First-principles data

Formula, Case, Functional, Remark, Result
amorphous HfO2 surface with an OH density of 6.7 nm⁻², "reaction C2H5S2* + H* → ethanedithiol at a full inhibitor layer of 1,2-ethanedithiol (bound by ethanedithiol + OH* → C2H5S2* + H2O; 3.3 per nm²), 1.19 nm² cell", transition-state theory on rev-vdW-DF2//r²SCAN+rVV10, r2SCAN+rVV10 missed its lab check on layers' densities and losses; one patch of a glass that a learned potential made; the loss may only thin the layer, "log10(r_net / s⁻¹) per site at 150 °C, competing reactions neglected 0.7; log10(r_net / s⁻¹) per site at 250 °C, competing reactions neglected 4.0; log10(r_net / s⁻¹) per site at 350 °C, competing reactions neglected 6.3; log10(r_net / s⁻¹) per site at 450 °C, competing reactions neglected 7.8"
"hydroxylated hexagonal La2O3(0001), with 10.0 OH per nm²", "reaction HfCl4 → HfCl3* + Cl* at a full inhibitor layer of aniline (bound by aniline + OH* → C6H6N* + H2O; 3.3 per nm²), 1.20 nm² cell, gas at 10 Pa", transition-state theory on HSE06-D3(BJ)//r²SCAN+rVV10, "not checked against measurements; a surface atom is drawn up, over an unknown barrier; from a constrained structure, not a true saddle; other bonds change too; the product can fall back, so it assumes a further step that takes 1 s; the slab has a lower form; the surface has many forms, and lower ones may exist; the top may be a constrained point on the way into the layer; with estimated vibrations", "log10(r_net / s⁻¹) per site at 150 °C, competing reactions neglected -1.1; log10(r_net / s⁻¹) per site at 250 °C, competing reactions neglected -1.8; log10(r_net / s⁻¹) per site at 350 °C, competing reactions neglected -3.6"
bare (111) face of copper, "reaction Hf(NMe2)4 → Hf(NMe2)3* + NMe2* (Hf(NMe2)4 = tetrakis(dimethylamido)hafnium) at a full inhibitor layer of butanoic acid (bound by nPrCOOH → C4H7O2* + ½ H2; 6.1 per nm²), less one molecule per cell,, 1.48 nm² cell, gas at 10 Pa", transition-state theory on r²SCAN+rVV10, "not checked against measurements; a higher saddle may lie on the way; a surface atom is drawn up, over an unknown barrier; an unconfirmed saddle; the inhibitors move aside, over an unknown barrier; the product can fall back, so it assumes a further step that takes 1 s; with estimated vibrations", "log10(r_net / s⁻¹) per site at 150 °C, competing reactions neglected -47.3; log10(r_net / s⁻¹) per site at 250 °C, competing reactions neglected -41.8; log10(r_net / s⁻¹) per site at 350 °C, competing reactions neglected -38.0"
bare (10-10) face of ruthenium, "reaction [C6H5N]H* + Hf(NMe2)4 → [C6H5N]Hf(NMe2)3* + HNMe2 (Hf(NMe2)4 = tetrakis(dimethylamido)hafnium) at a full inhibitor layer of aniline (bound by aniline → C6H6N* + ½ H2; 3.3 per nm²), 0.92 nm² cell, gas at 10 Pa", transition-state theory on r²SCAN+rVV10, not checked against measurements; crowded by its periodic images; r2SCAN+rVV10's magnetism here may be an artefact; with estimated vibrations, "log10(r_net / s⁻¹) per site at 150 °C, competing reactions neglected -13.0; log10(r_net / s⁻¹) per site at 250 °C, competing reactions neglected -11.9; log10(r_net / s⁻¹) per site at 350 °C, competing reactions neglected -11.0"
amorphous Al2O3 with 7.2 OH per nm², "reaction [C4H12NSi]* + Mo(PhEt)2 → [C4H12NSi]Mo(PhEt)* + PhEt (Mo(PhEt)2 = bis(ethylbenzene)molybdenum) at a full inhibitor layer of bis(dimethylamino)dimethylsilane (bound by SiMe2(NMe2)2 + H* → SiC4H12N* + C2H7N; 1.8 per nm²), 1.11 nm² cell, gas at 10 Pa", transition-state theory on r²SCAN+rVV10, "not checked against measurements; crowded by its periodic images; from a constrained structure, not a true saddle; one patch of a glass that a learned potential made; the slab has a lower form; with estimated vibrations", "log10(r_net / s⁻¹) per site at 250 °C, competing reactions neglected -15.5"
bare (110) face of tungsten, "reaction WOCl4 → WOCl3* + Cl* at a full inhibitor layer of butanethiol (bound by BuSH → C4H9S* + ½ H2; 6.1 per nm²), less one molecule per cell,, 1.48 nm² cell, gas at 10 Pa", transition-state theory on rev-vdW-DF2//r²SCAN+rVV10, "not checked against measurements; a lower path may exist; from a constrained structure, not a true saddle; its electronic state is in doubt; the adsorbed precursor is ionized, so this holds only at about one per cell; the inhibitors move aside, over an unknown barrier; the product can fall back, so it assumes a further step that takes 1 s; the rate leaves out the wait in a deeper state, so may be far too fast; the reference layer relaxed to a lower form; the top may be a constrained point on the way into the layer; with estimated vibrations", "log10(r_net / s⁻¹) per site at 250 °C, competing reactions neglected 2.2; log10(r_net / s⁻¹) per site at 400 °C, competing reactions neglected -1.1; log10(r_net / s⁻¹) per site at 550 °C, competing reactions neglected -3.5"
"amorphous MoO3 with 4.1 OH per nm² (a model of molybdenum's native oxide), carrying the product of O-H* + Ru(tmm)(CO)3 → O-Ru(CO)3(tmm·H)*", "reaction Ru(CO)3(tmm·H)* + H2 → RuH(CO)3* + tmm·H2, 1.46 nm² cell, gas at 10 Pa", transition-state theory on r²SCAN+rVV10, not checked against measurements; one patch of a glass that a learned potential made, "log10(r_net / s⁻¹) per site at 150 °C, competing reactions neglected -11.2; log10(r_net / s⁻¹) per site at 250 °C, competing reactions neglected -8.5; log10(r_net / s⁻¹) per site at 350 °C, competing reactions neglected -6.7; log10(r_net / s⁻¹) per site at 450 °C, competing reactions neglected -5.4"
β-Si3N4(0001) with 6.0 Cl and 6.0 NH per nm², "reaction Cl* + MoF6 → F* + MoF5Cl, 1.50 nm² cell, gas at 10 Pa", transition-state theory on r²SCAN+rVV10, this method missed its lab check on sticking probabilities; with estimated vibrations, "log10(r_net / s⁻¹) per site at 150 °C, competing reactions neglected -18.5; log10(r_net / s⁻¹) per site at 250 °C, competing reactions neglected -15.0; log10(r_net / s⁻¹) per site at 350 °C, competing reactions neglected -12.6; log10(r_net / s⁻¹) per site at 450 °C, competing reactions neglected -10.9"
bare TiN(100), "reaction 2 PC4H10O3* → PC4H10O2* + PC4H9O3* + HO* at a full inhibitor layer of butylphosphonic acid (bound by BuPO3H2 → PC4H10O3* + ½ H2; 5.6 per nm²), 1.78 nm² cell", transition-state theory on r²SCAN+rVV10, "this method missed its lab check on layers' densities and losses; faster ways of decomposing weren't searched; other bonds change too; the product can fall back, so it assumes a further step that takes 1 s; the products may lie far above their lowest places; with estimated vibrations", "log10(r_net / s⁻¹) per site at 150 °C, competing reactions neglected -30.7; log10(r_net / s⁻¹) per site at 250 °C, competing reactions neglected -24.9; log10(r_net / s⁻¹) per site at 350 °C, competing reactions neglected -20.9; log10(r_net / s⁻¹) per site at 450 °C, competing reactions neglected -18.0"
bare Mo(110), "reaction HfCp2Me2 → HfC6H8* + C5H5* + CH3* (in which further bonds part too; HfCp2Me2 = bis(cyclopentadienyl)dimethylhafnium), 1.12 nm² cell, gas at 10 Pa", transition-state theory on r²SCAN+rVV10, this method missed its lab check on sticking probabilities; a higher saddle may lie on the way; other bonds change too; the adsorbed molecule has a nearly broken bond; the saddle covers only part of the step; with estimated vibrations, "log10(r_net / s⁻¹) per site at 150 °C, competing reactions neglected 4.1; log10(r_net / s⁻¹) per site at 250 °C, competing reactions neglected 4.1; log10(r_net / s⁻¹) per site at 350 °C, competing reactions neglected 4.1; log10(r_net / s⁻¹) per site at 450 °C, competing reactions neglected 4.0"
bare (111) face of platinum, "reaction [C4H9S]* + MoCl5 → Cl* + [C4H9S]MoCl4 at a full inhibitor layer of butanethiol (bound by BuSH → C4H9S* + ½ H2; 5.4 per nm²), less one molecule per cell,, 1.67 nm² cell, gas at 10 Pa", transition-state theory on optB88-vdW//r²SCAN+rVV10, "not checked against measurements; a lower path may exist; from a constrained structure, not a true saddle; the products lie above the transition state; the separated products may be too high; the top may be a constrained point on the way into the layer; with estimated vibrations", "log10(r_net / s⁻¹) per site at 250 °C, competing reactions neglected -1.4; log10(r_net / s⁻¹) per site at 400 °C, competing reactions neglected 0.3; log10(r_net / s⁻¹) per site at 550 °C, competing reactions neglected 1.3"
"wurtzite CoO(0001) with 5.7 bridging OH per nm² (a model of cobalt's native oxide), carrying the product of Mo(CO)6 → Mo(CO)5* + CO", "reaction Mo(CO)5* + H2 → Mo(CO)5(H2) (which leaves the surface), 1.40 nm² cell, gas at 10 Pa", transition-state theory on optB88-vdW//r²SCAN+rVV10, not checked against measurements; this method nearly closes the oxide's gap, "log10(r_net / s⁻¹) per site at 150 °C, competing reactions neglected -5.2; log10(r_net / s⁻¹) per site at 250 °C, competing reactions neglected -3.6; log10(r_net / s⁻¹) per site at 350 °C, competing reactions neglected -2.4; log10(r_net / s⁻¹) per site at 450 °C, competing reactions neglected -1.6"